Formula; Symmetry; Case; Theory; Remark; Result
SiO₂(0001) (α-quartz, 9.7 geminal silanols/nm²); -; O atom (bonded to O and Si of the surface) of reacted atomic O (turned into HO2 (with OH from the slab, on Si)), coverage 0.70 per nm²; r2SCAN on r2SCAN+rVV10 geometries; other products may be lower; Bader charge of O (ground state) -0.81 e
amorphous Al2O3 between TiN(001) electrodes with 5.2 more O per nm²; -; "O atom (bonded to 2 Al at 1.82 to 2.02 Å and 1 Ti at 1.86 Å; bonded to the added Al; 2.0 Å into the amorphous Al2O3 from the electrode's outer plane) at Al on Ti's site (2.0 Å into the amorphous Al2O3 from the electrode's outer plane) in a stack"; r2SCAN; "one small model of the interface; the stack has a lower, rebuilt form; includes a wider rearrangement of the stack; atoms move off their sites"; "Bader charge of O (ground state) -1.47 e; gain of electrons on the atom with a core hole (in the bands within about 1 eV of the Fermi level) 0.00"
hydroxylated m-HfO₂(1̄11) slab with 2.3 singly coordinated and 2.3 bridge-bonded OH groups per nm² of surface; -; "O atom (in C2F3O2; bonded to C, and to Hf of the surface; one of 2 alike) of the adsorbed product of the step OH* + CF3COOH → O2CCF3* + H2O, coverage 0.76 per nm²"; r2SCAN on r2SCAN+rVV10 geometries; the product may have lower forms; "Bader charge of O (ground state) -1.24 e; Bader charge of O (with the core hole, counting its charge) -0.72 e; adsorbate's gain of Bader electrons with the core hole (which overstates the charge transfer) 0.19"
monoclinic Ga₂O₃; -; Al dopant on a Ga site (Al_Ga), charge 0, on the Ga site with 6 O at 1.94 to 2.07 Å; r2SCAN; -; Bader charge of O (one atom 3.5 Å from the defect's centre) -1.30 e
a-InGaZnO₄ (6.9 OH/nm²); -; "surface O atom (bonded to H and 2 Zn; accepting an H bond from O; 1.8 Å below the surface's top heavy atom; one of 2 alike)"; r2SCAN on r2SCAN+rVV10 geometries; "one small patch, and a learned potential made the glass; the surface is metastable, as it has a lower form"; "Bader charge of O (ground state) -1.29 e; Bader charge of O (with the core hole, counting its charge) -0.81 e"
clean hexagonal La₂O₃(0001); -; "surface O atom (bonded to H and 3 La; 0.4 Å above the adsorbate-free surface's top heavy atom) beside reacted acetic acid (split into C2H3O2 (on La) and H (on O)), coverage 0.83 per nm²"; r2SCAN on r2SCAN+rVV10 geometries; other products may be lower; Bader charge of O (ground state) -1.38 e
hydroxylated α-Al₂O₃(0001) surface with 15.3 bridging OH groups per nm²; -; "surface O atom (bonded to 2 Al, and to Si of the adsorbate; accepting an H bond from O; 0.2 Å above the adsorbate-free surface's top heavy atom) beside the adsorbed product of the step O-H* + SiMe2(NMe2)2 → O-SiMe2(NMe2)* + HNMe2, coverage 0.73 per nm²"; r2SCAN on r2SCAN+rVV10 geometries; the product may have lower forms; "Bader charge of O (ground state) -1.64 e; Bader charge of O (with the core hole, counting its charge) -0.94 e"
bixbyite In₂O₃; -; Ga dopant on an In site complexed with F in an interstitial position (Ga_In–Fᵢ), charge -1, on the In site with 6 O at 2.18 Å, atom: O with 1 Ga at 1.92 Å, 3 In at 2.18 to 2.37 Å and 1 F at 2.47 Å, 1.9 Å from the defect; r2SCAN; -; "Bader charge of O (ground state) -1.29 e; change in the Bader charge of O (from the perfect crystal) 0.00 e"
(1̄11)-oriented monoclinic ZrO₂ after surface hydroxylation (4.5 × 10¹⁴ OH/cm² in bridging sites); -; "surface O atom (bonded to 2 Zr, and to Zr of the adsorbate; 0.4 Å below the adsorbate-free surface's top heavy atom) beside the adsorbed product of the step (O)2Zr(C5H5)(NMe2)* + H2O → (O)2Zr(C5H5)(OH)* + HNMe2 (earlier: ZrCp(NMe2)3 binds at O-H and loses NMe2 as HNMe2, then the grafted group loses NMe2 as HNMe2 to another O-H), coverage 0.75 per nm²"; r2SCAN on r2SCAN+rVV10 geometries; the product may have lower forms; "Bader charge of O (ground state) -1.31 e; Bader charge of O (with the core hole, counting its charge) -0.81 e"
anatase TiO₂(001) hydroxylated to 4.7 terminal OH groups/nm²; -; "O atom (in C9H21O6Ti; bonded to H and O; donating an H bond to O) of the adsorbed product of the step O-Ti(OiPr)3* + O3 → O-Ti(OiPr)2(OCMe2-OOOH)* (earlier: Ti(OiPr)4 binds at O-H and loses OiPr as iPrOH), coverage 0.78 per nm²"; r2SCAN on r2SCAN+rVV10 geometries; "the real surface's full reconstruction is left out; the product may have lower forms; less sure, as electrons probably drifted into a level that the hole pulls down"; "Bader charge of O (with the core hole, counting its charge) -0.34 e; adsorbate's gain of Bader electrons with the core hole (which overstates the charge transfer) 0.13"
HfZrO4; Pc; Ga on Hf's site next to interstitial H, polar orthorhombic phase, Hf and Zr in alternate (001) planes, charge -2; r2SCAN; -; "Bader charge of O (one atom 1.6 Å from the defect's centre) -1.32 e; Bader charge of O (one atom 1.7 Å from the defect's centre) -1.32 e; Bader charge of O (one atom 2.2 Å from the defect's centre) -1.32 e; Bader charge of O (one atom 2.6 Å from the defect's centre) -1.30 e; Bader charge of Zr (one atom 2.6 Å from the defect's centre) 2.59 e; Bader charge of Hf (one atom 2.6 Å from the defect's centre) 2.59 e"
Mo(110) with one threefold-site O atom per two top-layer Mo atoms (2×1 periodicity); -; "O atom (in C6H15O3Si; bonded to C and Si; one of 2 alike) of reacted Si(OEt)4 (split into C6H15O3Si (on Mo and O) and C2H5O (on Mo)), coverage 0.89 per nm²"; r2SCAN on r2SCAN+rVV10 geometries; other products may be lower; Bader charge of O (ground state) -1.40 e
wurtzite ZnO; P63mc; Ga on Zn's site next to Li on Zn's site, charge 0; r2SCAN; -; "Bader charge of O (one atom 1.1 Å from the defect's centre) -1.30 e; Bader charge of O (one atom 2.1 Å from the defect's centre) -1.29 e; Bader charge of O (mean over 2 atoms 2.5 Å from the defect's centre) -1.29 e; Bader charge of Zn (mean over 2 atoms 2.8 Å from the defect's centre) 1.28 e; Bader charge of O (mean over 2 atoms 3.1 Å from the defect's centre) -1.29 e; Bader charge of O (one atom 3.3 Å from the defect's centre) -1.29 e"
H_fcc/Ru(0001) at θ_H = 1; -; "O atom (bonded to 3 Ru of the surface; accepting an H bond from O) of reacted O3 (split into H2O2 (with H2 from the slab, on Ru) and O (on Ru)), coverage 0.99 per nm²"; r2SCAN on r2SCAN+rVV10 geometries; other products may be lower; "Bader charge of O (ground state) -0.88 e; Bader charge of O (with the core hole, counting its charge) -0.67 e; adsorbate's gain of Bader electrons with the core hole (which overstates the charge transfer) 0.80"
O-terminated TiN(111) (1 ML of O on the sites of the next N layer, with H on one third of the O atoms); -; "surface O atom (bonded to 3 Ti; 0.1 Å below the adsorbate-free surface's top heavy atom) beside the adsorbed product of the step O-H* + MoO2Cl2 → O-MoO2Cl* + HCl, coverage 1.08 per nm²"; r2SCAN on r2SCAN+rVV10 geometries; "an idealized termination; the product may have lower forms"; "Bader charge of O (ground state) -1.19 e; Bader charge of O (with the core hole, counting its charge) -0.79 e"
TiN(001)–amorphous HfO₂–TiN(001) junction with O added at an areal density of 5.2 nm⁻²; -; "O atom (bonded to 1 B at 1.42 Å, 1 Ti at 2.06 Å and 1 Hf at 2.12 Å; bonded to the added B; 1.9 Å into the amorphous HfO2 from the electrode's outer plane) at interstitial B (2.4 Å into the amorphous HfO2 from the electrode's outer plane) in a stack"; r2SCAN; "one small model of the interface; the stack has a lower, rebuilt form; includes a wider rearrangement of the stack"; "Bader charge of O (ground state) -1.51 e; gain of electrons on the atom with a core hole (in the bands within about 1 eV of the Fermi level) 0.00"